Compound	Case	Method	Remark	Result
bare (110) face of tungsten	reaction Hf(NMe2)4 → Hf(NMe2)3* + NMe2* (Hf(NMe2)4 = tetrakis(dimethylamido)hafnium) at a full inhibitor layer of iodoethane (bound by EtI → C2H4* + I* + ½ H2; 2.7 per nm²), 1.48 nm² cell, gas at 10 Pa	transition-state theory on optB88-vdW//r2SCAN+rVV10	not checked against measurements; from a constrained structure, not a true saddle; the inhibitors move aside, over an unknown barrier; the top may be a constrained point on the way into the layer; with estimated vibrations	log10 of the rate constant from the adsorbed state in s⁻¹ at 250 °C 0.0
the gas-phase protolysis MoF6 + (CH3)2NNH2 → Mo(CH3N(CH3)NH)F5 + HF	-	PW6B95-D3(BJ)//ωB97X-D3(BJ)	the same calculation in ωB97M-V missed its lab check on activation energies	singlet TS enthalpy relative to isolated reactants (T = 298 K) 16.8 kJ mol⁻¹